r²SCAN+rVV10 gives RbPaOBr4 (C2/m) a conduction-band effective mass of 34.00 m_e.
r²SCAN+rVV10 gives orthorhombic Cs2Te2 (Pbam) a conduction-band effective mass of 1.30 m_e.
r²SCAN+rVV10 predicts that monoclinic Tl2Sc2USe6 (C2/m) has a conduction-band effective mass of 2.90 m_e.
r²SCAN+rVV10 predicts that trigonal HgCdTe2 (P3m1) has a conduction-band effective mass of 0.04 m_e.
r²SCAN+rVV10 gives orthorhombic HgZn3Se4 (Pmn2_1) a conduction-band effective mass of 0.11 m_e.
r²SCAN+rVV10 predicts that orthorhombic CuInNpSe3 (Cmcm) has a conduction-band effective mass of 3.00 m_e.
DFT-r2SCAN predicts that rhombohedral Y3O3Te (R-3) has a conduction-band effective mass of 0.73 m_e.
r²SCAN+U+rVV10 gives KMnVCl6 (P312) a conduction-band effective mass of 4.80 m_e.
DFT-r2SCAN gives tetragonal SmOCl (P4/nmm) a conduction-band effective mass of 0.52 m_e.
DFT-r2SCAN gives GdYAg2O4 (P-3m1) a conduction-band effective mass of 0.65 m_e.
DFT-r2SCAN gives orthorhombic LiLa4CuO8 (Cmmm) a conduction-band effective mass of 3.00 m_e.
r²SCAN+rVV10 gives triclinic C6H16N2O7P2Zn (P-1) a conduction-band effective mass of 1.20 m_e.
DFT-r2SCAN predicts that monoclinic TlLaW2O8 (C2/m) has a conduction-band effective mass of 5.80 m_e.
r²SCAN+rVV10 predicts that monoclinic KHfS3 (C2/c) has a conduction-band effective mass of 1.20 m_e.
DFT-r2SCAN predicts that trigonal Rb3Be2PaO6 (P-3m1) has a conduction-band effective mass of 1.50 m_e.
r²SCAN+U+rVV10 predicts that KPbMnBr5 (C2/c) has a conduction-band effective mass of 2.80 m_e.
DFT-r2SCAN gives monoclinic Sr2GeO4 (P2_1/m) a conduction-band effective mass of 0.44 m_e.
DFT-r2SCAN predicts that orthorhombic Li4SrBr6 (Cmcm) has a conduction-band effective mass of 0.88 m_e.
r²SCAN+rVV10 gives hexagonal Cd(SH)Br (P6_3mc) a conduction-band effective mass of 0.28 m_e.
r²SCAN+rVV10 gives tetragonal Rb2SeI4 (I4/mmm) a conduction-band effective mass of 0.51 m_e.
r²SCAN+U+rVV10 predicts that tetragonal Ag2FeI4 (I-42m) has a conduction-band effective mass of 12.00 m_e.
r²SCAN+rVV10 predicts that triclinic C20H18CoN6O10 (P-1) has a conduction-band effective mass of 9.70 m_e.
r²SCAN+rVV10 predicts that triclinic C14N4Cl4F6 (P-1) has a conduction-band effective mass of 4.90 m_e.
DFT-r2SCAN predicts that K4BiSc3O8 (R-3m) has a conduction-band effective mass of 1.20 m_e.
r²SCAN+rVV10 gives trigonal VMo2Se2S4 (P3m1) a conduction-band effective mass of 0.75 m_e.
r²SCAN+rVV10 predicts that triclinic C11H14N4O9Zn (P-1) has a conduction-band effective mass of 16.00 m_e.
DFT-r2SCAN predicts that tetragonal AgZnPS4 (I-4) has a conduction-band effective mass of 2.10 m_e.
DFT-r2SCAN predicts that orthorhombic KBeCrS3 (Cmcm) has a conduction-band effective mass of 1.00 m_e.
r²SCAN+rVV10 gives orthorhombic FrLa2CuS4 (Cmcm) a conduction-band effective mass of 0.76 m_e.
r²SCAN+rVV10 gives triclinic C10H9N3O2S (P-1) a conduction-band effective mass of 5.30 m_e.
r²SCAN+rVV10 gives tetragonal RbCmSe4 (P4/nbm) a conduction-band effective mass of 0.53 m_e.
r²SCAN+rVV10 gives orthorhombic Rb5GdO4 (Pmmn) a conduction-band effective mass of 0.47 m_e.